DFT results

When the reaction Si-H* + HfBr4 → Si-HfBr3* + HBr (ligand exchange on a hydrogen-ended surface) on H-passivated Si(100)-(2×1), each dimer atom bonded to one H (surface supercell of 1.18 nm²) is calculated with rev-vdW-DF2//r²SCAN+rVV10 (remark: not checked against measurements), the adsorption energy prior to reaction, negative for binding is -0.43 eV, the reaction energy after desorption of the gaseous product, relative to the separated reactants is 1.32 eV, the ΔE_rxn from the separated reactants to the adsorbed products, prior to desorption is 1.00 eV and the energy required to desorb the gaseous product is 0.32 eV.
We ran HSE06-D3(BJ)//r²SCAN+rVV10 on the reaction O-Hf(NMe2)3* + H2O → O-Hf(NMe2)2(OH)* + HNMe2 (co-reactant's ligand exchange; following O-H* + Hf(NMe2)4 → O-Hf(NMe2)3* + HNMe2; the grafted Hf is bonded to one O and one OH of the surface) on OH-covered a-InGaZnO₄ with 6.9 OH nm⁻² (surface supercell of 1.16 nm²) (remark: not checked against measurements; one patch of a glass that a learned potential made) and found that its adsorption energy prior to reaction, negative for binding is -1.07 eV and its best-site reaction energy including product desorption, from separated reactants to separated products (best of the sites found) is -1.04 eV.
When the etch step (*N)2(*NH)SiCl + HF(g) → (*N)2(*NH)SiF + HCl(g) (HF replacing Cl) on β-Si₃N₄(0001) at surface densities of 6.0 Cl nm⁻² and 6.0 NH nm⁻² (in-plane cell area of 1.50 nm²) is calculated with r²SCAN+rVV10 (remark: not checked against measurements), the pre-reaction adsorption energy (negative = favorable) is -0.20 eV, the relative energy of the separated products (separated reactants = 0) is -0.63 eV, the ΔE (separated reactants → adsorbed products) is -0.85 eV and the E_des of the gaseous product is 0.22 eV.
When the reaction O-AlMe(OiPr)* + O3 → O-AlMe(OCMe2-OOOH)* (oxidant's insertion; following O-H* + AlMe2(OiPr) → O-AlMe(OiPr)* + CH4; the grafted Al is bonded to one O and one OH of the surface) on hydroxylated α-cristobalite SiO₂(101) with 4.9 single silanols per nm² (surface supercell of 1.63 nm²) is calculated with RPBE//r²SCAN+rVV10 (remark: not checked against measurements), the adsorption energy prior to reaction, negative for binding is 0.08 eV and the energy of reaction from isolated reactants to product, at the best site identified is -1.50 eV.
When the reaction O-H* + Hf(NMe2)4 → O-Hf(NMe2)3* + HNMe2 (first ligand exchange) on hydroxylated HfO₂ (monoclinic) (-111), 2.3 terminal + 2.3 bridging OH/nm^2 (surface supercell of 1.31 nm²) is calculated with RPBE//r²SCAN+rVV10 (remark: not checked against measurements), the adsorption energy prior to reaction, negative for binding is 0.91 eV, the reaction energy after desorption of the gaseous product, relative to the separated reactants is -0.87 eV and the ΔE_rxn from the separated reactants to the adsorbed products, prior to desorption is 0.50 eV.
When the reaction SbH3(g) → SbH2* + H* (dissociative adsorption) at the two atoms of one dimer (bare Ge and bare Ge) on clean (001) surface of silicon with 2×1 periodicity (surface supercell of 2.36 nm²) is calculated with HSE06-D3(BJ)//r²SCAN+rVV10 (remark: not checked against measurements), the adsorption energy prior to reaction, negative for binding is -1.14 eV and the energy change on going from the separated reactants to the product is -2.21 eV.
When the reaction MoO2Cl2 → MoO2Cl* + Cl* (dissociative adsorption) on clean Ge(100)-p(2×2) with buckled dimers (surface supercell of 1.28 nm²) is calculated with rev-vdW-DF2//r²SCAN+rVV10 (remark: not checked against measurements), the adsorption energy prior to reaction, negative for binding is -1.22 eV, the energy change on going from the separated reactants to the product is -1.56 eV and the energy of reaction from isolated reactants to product, at the best site identified is -1.67 eV.
When the reaction Zn(CH3)2(g) → ZnCH3* + CH3* (dissociative adsorption; ZnCH3 goes to the As atom and CH3 to the Ga atom) at two bonded surface atoms (bare Ga and bare As) on clean GaAs(110) (1.35 nm² cell) is calculated with ωB97M-V//r²SCAN+rVV10 (remark: not checked against measurements), the adsorption energy prior to reaction, negative for binding is -0.50 eV and the energy change on going from the separated reactants to the product is -1.42 eV.